Simulation summary

* InBi2SbS6, 2D sheet: PBE+D4 theoretical E_g^dir 1.355 eV
* Pt2ZnCdF12 (space group P-1), (001) in-plane biaxial strain of -3%: PBE+rVV10L theoretical E_g^dir 1.994 eV
* BiAuSSe (space group R3m), at 3 gigapascals: PBE0 theoretical E_g^dir 2.904 eV
* sodium hydride (space group Fm-3m): HSE06 hybrid DFT theoretical E_g^dir 5.837 eV
* GeSi2C3 (space group P63mc), (11-20) in-plane biaxial strain of -1.6%: HSEsol theoretical E_g^dir 4.176 eV
* lanthanum oxide (space group P6/mmm): WC theoretical E_g^dir 1.987 eV [experiment: La2O3 (C-form, Ia-3): optical gap = 5.6 eV (film, onset of strong absorption, UV absorption edge)]
* Sn2TiBa3O9 (space group P-3m1): DFT (PBE) theoretical E_g^dir 2.905 eV
* cubic PbTiO3 (space group Pm-3m): GW (G0W0@PBE) theoretical E_g^dir 3.057 eV
* potassium orthostannate (space group P-1): DFT (PBE) theoretical E_g^dir 2.396 eV
* Al3InN4 (space group Cm): r2SCAN meta-GGA theoretical E_g^dir 2.772 eV
* MgHg4S5 (space group I-4), +3% uniaxial strain along [110]: HSE06 hybrid DFT theoretical E_g^dir 1.104 eV
* bismuth antimonate (space group Cmmm), (001) in-plane biaxial strain of +1.6%: GW (G0W0@PBE) theoretical E_g^dir 2.782 eV